Simulation summary

With DFT-r2SCAN, we obtain for W2Al2SO7 (space group Imm2) (remark: doubtful: the cell and its end members may not have kept one structure) an energy of mixing from WAlO4 and WAlS4 in the Cmmm structure of 209.3 meV/atom.